Simulation summary

Task: estimate the r2SCAN result for Cs2NaSbF6 [Fm-3m].
Answer: nuclear quadrupole coupling constant (NQCC) of ¹²¹Sb 0.00 mm/s

Task: estimate the HSE06 result for gamma-BiB3O6.
Answer: phonon mean free path at which the normalized cumulative κL reaches 0.5 (BTE with HSE06, T = 300 K) 9.1 nm, average isotopically pure lattice thermal conductivity at 300 K (BTE, HSE06) 4.08 W m-1 K-1 and proportion of heat-carrying phonon scattering due to 4-phonon interactions at 300 K (Peierls-Boltzmann equation, HSE06 hybrid functional) 6.7 %

Task: estimate the r2SCAN with independent particles and HSE06's gap, at 589 nm result for SiF2 [Cmcm].
Answer: optical birefringence at λ = 589 nm (provided ħω is below the direct bandgap) 0.842 and n at 589 nm (for ħω < direct Eg) 1.76

Q: What does r2SCAN+U with independent particles and r2SCAN+U's gap, at long wavelengths give for iron chromium vanadium oxide (Fe2CrVO6) [R3]?
A: The Δn(ω→0) in the IPA is 0.173 and the independent-particle refractive index in the long-wavelength limit is 2.63.

Q: What does r2SCAN give for GaGe6As [I-42m] (temperature: 300)?
A: The c-axis phonon thermal conductivity κph at T = 300 K (Boltzmann transport equation, r²SCAN meta-GGA) is 33.31 W m-1 K-1 and the r2SCAN gain in phonon thermal conductivity at 300 K with all elements monoisotopic is 7.9 %.

Task: estimate the r2SCAN+rVV10 result for K2(NO3)(N3) [P-421m].
Answer: formation energy from the elements -0.7 eV/atom

Task: estimate the HSE06 result for Si3PON5 [P1].
Answer: calculated bandgap energy 6.0 eV

Q: What does r2SCAN give for sodium thallium indium sulfide (NaTl6In7S14) [R-3] (temperature: 300)?
A: The largest eigenvalue of κ_lat (r2SCAN, phonon BTE, T = 300 K) is 0.95 W m-1 K-1, the direction-averaged phonon thermal conductivity of the isotopically pure crystal at 300 K from the Boltzmann transport equation with r2SCAN is 0.86 W m-1 K-1, the four-phonon contribution to the total scattering rate of heat-carrying phonons at 300 K (BTE, r2SCAN) is 19.3 %, the Λ at κ_cum/κL = 0.5 (r2SCAN phonon BTE, 300 K) is 5.4 nm, the lattice thermal conductivity κa at 300 K from r2SCAN BTE calculations is 0.95 W m-1 K-1 and the κph(300 K) parallel to b from the Peierls–Boltzmann equation at the r²SCAN level is 0.95 W m-1 K-1.

Q: What does PBEsol give for the (100) surface of SrInSn4 intermetallic [Cmmm]?
A: The surface energy per unit area is 0.5 J/m^2.

Q: What does r2SCAN+D4 give for zirconium selenide (ZrSe2) [R-3m]?
A: The elastic shear modulus is 15 GPa and the Young's modulus E is 39 GPa.

Task: estimate the r2SCAN result for ordered Hf0.2Ti0.8N [I4/mmm].
Answer: calculated bandgap energy 0.0 eV

Task: estimate the derived from AMSET without the carriers' screening of phonons (r2SCAN's bands fitted to HSE06's, with spin-orbit coupling), and from the phonons' Boltzmann equation (r2SCAN+rVV10) result for CdSb-type ZnAs (temperature: 300).
Answer: maximum p-type thermoelectric figure of merit at 900 K (κL scaled from 300 K) 1.26

Task: estimate the r2SCAN result for the (131) surface of scandium titanium boride (Sc2TiB5) [Cmcm].
Answer: work function φ 3.8 eV

Task: estimate the r2SCAN+rVV10 result for the (001) surface of ordered Ge0.5Si0.5Se2 [I-4].
Answer: surface energy per unit area 0.6 J/m^2

Q: What does HSE06 give for manganese niobium oxide (Mn3NbO8) [Immm]?
A: The V/N is 10 Å³ per atom.

Q: What does r2SCAN give for ordered LiTaTe0.5Se1.5 [P3m1] (temperature: 300)?
A: The c-axis phonon thermal conductivity κph at T = 300 K (Boltzmann transport equation, r²SCAN meta-GGA) is 1.31 W m-1 K-1.

Task: estimate the r2SCAN result for iron aluminum silicide (Fe3Al4Si) [P4/mmm].
Answer: elastic shear modulus 126 GPa and Young's modulus E 295 GPa

Q: What does r2SCAN, from the optical spectrum give for Ba5O4 [I4/mmm]?
A: The Drude plasma frequency is 2.61 eV.

Q: What does r2SCAN give for Ba2Au3Zn intermetallic [Fmmm]?
A: The magnetization M is 0.0 μB/atom.

Task: estimate the strained cells' stresses (r2SCAN) result for ZrPtSn [F-43m] (temperature: 900, bands: hse06, carriers: holes, doping: 19).
Answer: input longitudinal modulus for the AMSET calculation 240 GPa

Q: What does r2SCAN+U give for cesium manganese tin oxide (Cs2MnSnO4) [Pca21]?
A: The formation energy from the elements is -1.8 eV/atom.

Q: What does r2SCAN give for molybdenum rhenium oxide (MoRe3O8) [P2] (remark: the magnetic order is undecided)?
A: The highest magnetic moment on any atom is 0.26 μ_B, the magnetization is 0.05 T and the absolute value of the spin polarization at EF is 11 %.

Task: estimate the r2SCAN result for ordered PbHf0.5Ti0.5O3 [P4mm].
Answer: ρ_calc 9.02 g cm⁻³, decomposition energy ΔEd (compound minus competing phases) 15 meV per atom and cohesive energy 6.02 eV/atom

Task: estimate the r2SCAN result for Sc9Mg3O2 [P-3m1].
Answer: ρ(300 K) for 8 nm × 8 nm wire (r2SCAN, SOC-corrected where applicable) 94.1 μΩ·cm, τ_Drude (300 K, r2SCAN, SOC-corrected where applicable) 12.2 fs, resistivity due to phonon scattering at 77 K, calculated with Ziman's formula 8.75 μΩ·cm, unscreened free-carrier plasma energy (r2SCAN meta-GGA, any SOC correction included) 2.21 eV, r2SCAN phonon-limited temperature coefficient of resistivity α at 300 K with any correction for spin-orbit coupling 0.392 % per K and resistivity along the most resistive direction divided by that along the least resistive (r²SCAN, any spin-orbit correction included) 1.61

Task: estimate the Boltzmann equation in r2SCAN result for MgGe3O6 [P312] (temperature: 300).
Answer: Tr(κL)/3 (r2SCAN, T = 300 K) 31.1 W m-1 K-1, lattice thermal conductivity along the least conductive direction at 300 K (BTE, r2SCAN) 22.61 W m-1 K-1, r2SCAN Boltzmann-transport lattice thermal conductivity anisotropy (highest/lowest direction) at 300 K 1.56, ⟨Γ/ω⟩ (phonon BTE, r2SCAN, 300 K) 0.81 % and ratio of coherence conductivity κc to total lattice thermal conductivity κL at 300 K (BTE with the r2SCAN functional) 0.55 %

Q: What does r2SCAN+U give for ordered Cd0.5Zn0.5MnO2 [I-4]?
A: The magnetization M is 0.0 μB/atom.

Task: estimate the r2SCAN result for yttrium gallium selenide (Y4GaSe3) [Cmcm].
Answer: V/N 24 Å³ per atom

Q: What does r2SCAN give for the (11-20) surface of 8H-SiC?
A: The valence band maximum below the vacuum level is 5.6 eV.
As measured, SiC (cubic, F-43m) has an ionisation energy of 7 eV (photoemission threshold).

Task: estimate the r2SCAN result for strontium scandium rhodium oxide (SrScRhO4) [Pnma].
Answer: V/N 12 Å³ per atom

Q: What does r2SCAN+rVV10 give for strontium niobium oxide (Sr2NbO4) [I4/mmm]?
A: The difference in reflectivity between polarization directions at a wavelength of 633 nm is 8 points.

Q: What does r2SCAN give for the (103) surface of platinum selenide (PtSe) [P42/mmc] (remark: perhaps lowered by a distortion)?
A: The surface energy per unit area is 0.9 J/m^2.

Q: What does r2SCAN give for zinc rhodium selenide (ZnRh2Se4) [Fd-3m]?
A: The magnetization M is 0.0 μB/atom.